Simulation summary

1. MgZnSe2 (I-42d): PBEsol mean clamped-ion dielectric constant 5.897, static refractive index n(0) averaged over directions 2.428, Δn (ne − no) 0.018
2. Ca2PF (Pmmn): r2SCAN+D3(BJ) cell volume per atom 20.8 Å^3/atom
3. CaZnGe (P63/mmc), using the CaZnSi cell parameters: HSEsol DOS within ~0.2 eV of EF 0.156 states/eV per atom
4. PbSiO4 (Cmmm), using the SnSiO4 cell parameters: HISS calculated direct gap Eg,dir 3.943 eV